Relaxed structures from a DFT study of these cases:
- an N dangling bond (backed by two Si) with added OH near the interface of Si4O5N2 on Si(001)
- an N dangling bond (backed by two Si) near the interface of Si4O5N2 on Si(001)

They can include metastable forms and reference structures, such as a clean host or a free molecule. Learned potentials proposed many of the starting structures, and made any amorphous part.

A periodic cell (H6N22O55Si154), relaxed in HSE06:
237
Lattice="11.5491 0 0 0 11.5491 0 -0.5436 -0.5228 28.8671" pbc="T T T"
O 10.912 7.297 0.128
O 3.297 11.319 0.347
O 0.388 11.353 0.323
Si 10.296 11.423 0.526
Si 9.302 3.834 0.563
O 5.134 6.035 0.608
Si 4.937 11.256 0.641
Si 2.193 3.568 0.666
Si 4.561 7.545 0.673
Si 5.176 3.293 0.833
Si 9.482 7.452 0.991
Si 2.265 7.586 1.051
Si 1.839 11.354 1.139
Si 9.566 1.794 1.83
O 5.556 8.081 1.844
Si 5.463 5.244 2.045
Si 9.56 9.576 1.972
Si 5.479 1.466 2.142
Si 1.799 5.522 2.05
Si 1.839 1.832 2.243
Si 9.391 5.517 2.216
Si 5.534 9.667 2.299
Si 1.814 9.428 2.4
Si 7.583 1.721 3.268
Si 11.356 1.861 3.425
Si 7.398 5.602 3.41
Si 11.403 5.556 3.438
Si 7.62 9.648 3.395
Si 3.653 5.562 3.525
Si 11.336 9.454 3.532
Si 3.697 1.725 3.642
Si 3.69 9.567 3.751
Si 7.499 3.65 4.735
Si 7.502 7.605 4.705
Si 7.586 -0.067 4.821
Si 11.356 7.494 4.822
Si 11.364 11.45 4.792
Si 3.703 3.685 4.926
Si 11.379 3.703 4.871
Si 3.7 7.515 4.886
Si 3.644 11.449 5.061
Si 9.407 7.529 6.141
Si 9.478 -0.106 6.197
Si 1.748 3.682 6.244
Si 5.65 3.671 6.22
Si 9.413 3.698 6.168
Si 1.736 7.532 6.194
Si 5.646 7.553 6.188
Si 5.663 11.425 6.224
Si 1.668 11.434 6.26
Si 9.42 5.627 7.543
Si 1.711 9.473 7.538
Si 9.446 9.476 7.51
Si 1.726 1.779 7.617
Si 5.632 1.764 7.596
Si 9.456 1.791 7.574
Si 1.748 5.627 7.583
Si 5.652 5.625 7.554
Si 5.623 9.48 7.553
Si 3.684 1.75 8.921
Si 7.54 1.756 8.946
Si 3.702 5.631 8.916
Si 11.356 5.629 8.927
Si 3.653 9.494 8.87
Si 7.543 9.488 8.91
Si 11.359 9.483 8.903
Si 11.367 1.777 8.96
Si 7.536 5.628 8.951
Si -0.171 -0.164 10.311
Si 3.665 -0.171 10.283
Si 7.529 -0.164 10.32
Si -0.171 3.694 10.293
Si 3.689 3.675 10.258
Si 7.526 3.679 10.274
Si -0.171 7.585 10.27
Si 3.664 7.595 10.252
Si 7.536 7.581 10.278
Si 9.441 3.642 11.614
Si 1.776 3.657 11.631
Si 5.603 3.681 11.624
Si 1.751 7.558 11.65
Si 9.467 7.606 11.626
Si 5.588 7.66 11.604
Si 1.767 -0.175 11.684
Si 5.572 -0.165 11.661
Si 9.46 -0.159 11.682
Si 9.488 5.612 12.835
Si 5.543 5.692 12.835
Si 5.57 1.756 13.012
Si 1.76 5.586 12.956
Si 1.751 1.753 13.052
Si 9.448 1.759 13.051
Si 1.806 9.458 13.076
Si 5.621 9.518 13.109
Si 9.452 9.49 13.073
Si 7.52 5.771 14.028
Si -0.209 5.435 14.243
Si 3.702 5.669 14.294
Si -0.18 1.707 14.432
Si 7.486 1.723 14.377
Si 3.68 1.806 14.426
Si -0.15 9.413 14.396
Si 3.717 9.451 14.521
Si 7.561 9.619 14.514
Si 7.34 3.861 15.279
Si -0.122 7.356 15.527
Si 7.537 7.534 15.58
Si 3.617 3.804 15.726
Si -0.185 -0.238 15.799
Si 3.735 -0.106 15.805
Si -0.262 3.611 15.825
Si 3.741 7.461 15.86
Si 7.619 -0.016 16.052
Si 9.071 3.857 16.752
Si 5.625 4.44 16.782
Si 9.489 7.064 16.774
Si 5.786 6.79 16.937
Si 1.694 6.861 16.916
Si 1.747 0.179 17.008
H 1.73 1.678 17.001
Si 1.71 4.358 17.046
Si 5.573 -0.043 17.308
N 9.307 5.417 17.427
Si 9.678 -0.042 17.468
O 8.292 2.749 17.762
O 1.393 7.817 18.223
O 5.355 10.11 18.203
O 6.033 3.94 18.325
N 5.641 1.338 18.422
N 9.759 7.633 18.404
O 9.465 10.228 18.441
O 10.234 1.105 18.531
O 1.995 3.68 18.517
O 6.288 6.972 18.494
Si 6.893 2.589 18.593
Si 9.711 6.014 18.961
Si 1.841 -0.06 19.343
Si 9.382 8.937 19.408
O 11.133 5.476 19.499
Si 4.423 9.938 19.545
N 3.555 -0.109 19.603
O 3.418 8.663 19.561
Si 1.812 8.36 19.678
Si 4.531 1.315 19.785
N 1.041 1.473 19.928
Si 7.137 7.068 19.873
Si 10.868 1.308 20.031
Si 1.914 3.028 20.006
N 7.797 8.671 20.006
N 1.188 9.98 20.03
O 7.394 2.308 20.095
N 8.479 5.935 20.125
N 3.474 2.514 20.556
O 1.366 7.108 20.686
O 10.375 9.023 20.74
O 7.549 -0.305 20.825
O 5.407 9.705 20.804
O 10.617 -0.021 20.905
O 10.141 2.472 20.899
O 1.299 4.267 20.923
Si 0.462 5.698 20.865
H 6.139 6.849 20.924
Si 7.008 9.74 21.066
Si 7.034 1.185 21.229
Si -0.093 10.18 21.161
N 5.355 1.158 21.334
Si 9.003 5.647 21.727
N 10.727 5.898 22.039
H 2.888 0.522 22.081
Si 3.866 1.613 22.064
O 8.641 4.152 22.216
Si 9.248 2.661 22.261
O 7.975 1.663 22.449
O 8.065 6.664 22.579
O 7.298 9.25 22.596
O 0.559 10.347 22.651
O 1.808 5.732 23.305
Si 7.201 7.806 23.317
O 5.608 7.436 23.377
H 2.245 6.587 23.455
O 3.955 2.029 23.638
O 10.149 2.423 23.57
Si 10.889 6.232 23.716
O 10.676 7.83 23.997
Si 1.005 10.873 24.143
N 0.818 5.584 24.334
O 2.498 -0.062 24.371
H 7.056 4.375 24.351
O 3.195 8.048 24.358
O 9.638 5.558 24.494
O 0.022 0.51 24.605
Si 4.704 7.51 24.714
Si 3.572 1.044 24.909
Si 10.48 1.644 24.937
N 7.792 7.751 24.927
N 0.867 9.455 25.104
N 7.096 4.95 25.18
Si 8.352 6.099 25.324
Si 10.873 8.762 25.313
O 4.893 0.265 25.433
O 4.604 6.031 25.393
O 9.77 9.917 25.485
O 9.202 0.918 25.621
Si 2.18 8.499 25.586
N 5.35 8.634 25.836
O 11.024 2.738 25.98
Si 1.348 5.565 25.993
Si 7.034 8.841 26.045
N 7.254 10.56 26.045
O 3.032 1.965 26.125
Si 5.728 5.143 26.185
O 1.877 7.069 26.291
Si 8.881 11.025 26.277
O 2.468 4.479 26.408
Si 5.909 -0.075 26.665
O 10.899 7.865 26.651
O 2.947 9.412 26.654
N 5.089 3.677 26.808
N 8.844 6.169 26.943
Si 3.394 3.292 27.015
N -0.029 5.235 26.961
Si 4.433 9.117 27.193
O 6.463 1.303 27.31
Si -0.407 3.594 27.333
O 6.285 6.034 27.434
Si 10.439 6.499 27.396
O 7.428 8.385 27.558
Si 6.062 2.754 27.943
N 5.084 10.547 27.899
O 9.204 11.024 27.869
Si 7.614 6.805 27.955
O 0.703 2.856 28.228
O 4.338 7.909 28.241
O 9.859 3.578 28.281
O 7.412 3.431 28.51
H 1.195 7.289 28.564
N 3.178 2.991 28.73
